DFT results

## CaGa2As2O7 (space group R32), neutral O interstitial, 36-atom cell, from the pure elements
PBEsol results
formation energy E$_f$: -1.1 eV